Calculated properties

1. Mo2RuNi in I4/mmm, tetragonal: SCAN calculated band gap 0.00 eV
2. MnRuPdAl in F-43m, cubic: HSE06 (remark: not the ground state) net moment 1.15 μB/atom
3. ZrCu2Zn in Fm-3m, cubic: PBEsol density of states within about 0.2 eV of the Fermi level 0.337 states/eV per atom, mean Fermi velocity 5.554 10⁵ m/s
4. MnPd5 in P-62m, hexagonal, under +6.75% shear between [1-100] and [11-20]: TM (remark: not the ground state) density of states within about 0.2 eV of the Fermi level 1.144 states/eV per atom, spin polarisation near the Fermi level 10.40 %, largest spin moment on one atom 3.928 μB
5. ordered Sn0.6Ge0.2Si0.2 in R3m, rhombohedral, under +3.6% shear between [1-100] and [0001]: MACE-MPA-0 (machine-learned potential) (remark: without LO-TO splitting) top optical phonon 299 cm-1
6. HfZr2Ti6CN2 in Cm, monoclinic: SCAN+rVV10 density of states within about 0.4 eV of the Fermi level 0.642 states/eV per atom, energy of mixing from Zr3Ti6CN2 and Hf3Ti6CN2 in the C2/m structure -0.686 meV/atom
7. Ge4SSe2Te in Cmmm, orthorhombic: SevenNet-0 (machine-learned potential) volume 23.4 Å³/atom
8. Ba2PdCuAl6 in R-3m, rhombohedral: r²SCAN lattice constant a 6.631 Å, lattice constant c 17.93 Å, density 4.425 g/cm³, mean distance to the nearest neighbour 2.707 Å
9. Rb2ZrClI3Br2 in Cm, +1% uniaxial strain along [001]: r²SCAN+D3(BJ) mean electronic relative permittivity 3.438, long-wavelength refractive index (mean over directions) 1.854
10. W2Au3Zn in P4/mmm, tetragonal: PBEsol calculated band gap 0.00 eV
11. ZnIn2S2Se2 in P1: PET-OMat-S+D3(BJ) (machine-learned potential) lowest optical phonon at the zone centre (negative if imaginary) 70.74 cm⁻¹
12. Cu3In2GaTe6 in Cm, monoclinic: PET-OMAD-S (machine-learned potential) energy of formation -0.17 eV/atom